Simulation summary

crystal & space group & method & average nearest-neighbor distance at the 4-coordinate Pt site [Å] \\
\hline
Ge$_{2}$Pt$_{2}$Si & Cm & DFT (PBEsol) & 2.470 \\